Simulation summary

We ran PET-OMat-S (machine-learned potential) on a cubic TiV2Mo(110) slab (F-43m, cubic) (4.3 Å thick layer) and found that its specific surface energy is 2.10 J/m^2.

We ran SOGGA on La4Pd2Ag5 (P-1) and found that its DOS near EF (about ±0.4 eV) is 0.700 states/eV per atom.

We ran r2SCAN+SOC on a tetragonal VW2Si6(110) slab (I4/mmm, tetragonal) (4.5 Å thick layer) and found that its specific surface energy is 2.26 J/m^2.

When an orthorhombic BaAg2HfSe4(001) slab (I222, orthorhombic) (4.2 Å thick layer) is calculated with rMS-RPBEl, the EA is 3.01 eV.